low-density a-InGaZnO4 (ρ = 5.24 g/cm³), O atom (bonded to 1 In, 1 Ga and 1 Zn; 3.74 Å from the defect) (the higher in coupling of 2 such) at an O vacancy holding one H (charge +1; as H on metal; the missing O was bonded to 1 Ga and 2 Zn; nearest metals Ga at 1.9 Å, Zn at 2.1 Å, Zn at 2.2 Å, Zn at 3.0 Å and Ga at 3.0 Å) / LAK on r²SCAN geometries (remark: such values missed their lab check; a learned potential made the glass; includes a lasting rearrangement of the glass) / C_Q (e²qQ/h) of ¹⁷O 4.52 MHz
amorphous mixed oxide of indium, gallium and zinc in the atomic proportions 4:2:3, O atom (bonded to 2 In, 1 Ga and 1 Zn; 2.77 Å from the defect) at an O vacancy (charge 0; the missing O was bonded to 3 In and 1 Zn; nearest metals In at 1.9 Å, In at 2.2 Å, Zn at 2.3 Å, In at 2.3 Å and Zn at 3.2 Å) / LAK on r²SCAN geometries (remark: such values missed their lab check; a learned potential made the glass; it may ionize in a larger cell) / C_Q (e²qQ/h) of ¹⁷O 1.94 MHz
amorphous mixed oxide of indium, gallium and zinc in the atomic proportions 1:1:2, O atom (bonded to 2 In and 2 Zn; 3.03 Å from the defect) at an O vacancy holding one H (charge -1; as H on metal; the missing O was bonded to 1 In, 1 Ga and 2 Zn; nearest metals Zn at 2.1 Å, In at 2.3 Å, Zn at 2.3 Å, Ga at 2.5 Å and Ga at 3.4 Å) / HSE06 on r²SCAN geometries (remark: such values missed their lab check; a learned potential made the glass; metals trap two of the electrons, and in HSE06 such forms are almost never as stable as charge +1; includes a lasting rearrangement of the glass) / C_Q (e²qQ/h) of ¹⁷O 1.90 MHz
amorphous In-Ga-Zn oxide (In:Ga:Zn = 5:1:6), O atom (bonded to 3 In and 1 Zn at 1.98 to 2.28 Å), defect-free, quenched sample 3 / HSE06 on r²SCAN geometries (remark: such values missed their lab check; a learned potential made the glass) / C_Q (e²qQ/h) of ¹⁷O 3.15 MHz
amorphous In-Ga-Zn oxide (In:Ga:Zn = 10:1:1), O atom (bonded to 3 In and 1 Zn; 2.82 Å from the defect) at an O vacancy holding one H (charge +1; as H on metal; the missing O was bonded to 3 In; nearest metals In at 2.1 Å, In at 2.3 Å, In at 2.4 Å, In at 2.9 Å and Zn at 3.2 Å) / r2SCAN meta-GGA (remark: such values missed their lab check; a learned potential made the glass) / C_Q (e²qQ/h) of ¹⁷O -2.14 MHz / EFG asymmetry parameter η 0.04